Simulation summary

G0W0 from r²SCAN (with r²SCAN's spin-orbit coupling added) run on PbAs2O6 in P-31m finished: computed least direct gap by G0W0 with spin-orbit coupling = 4.94 eV, computed excess of the least direct gap over the band gap by G0W0 with spin-orbit coupling = 0.43 eV